First-principles data

- gaseous GeMe3(NHtBu), name: (tert-butylamino)trimethylgermane: G0W0@ωB97X-D3(BJ)//ωB97X-D3(BJ) (remark: not checked against measurements) binding energy of the occupied level numbered 14 from the HOMO, degenerate sets counted once 22.1 eV, binding energy of the occupied level numbered 15 from the HOMO, degenerate sets counted once 22.7 eV, binding energy of the occupied level numbered 16 from the HOMO, degenerate sets counted once 23.9 eV, binding energy of the occupied level numbered 17 from the HOMO, degenerate sets counted once 27.0 eV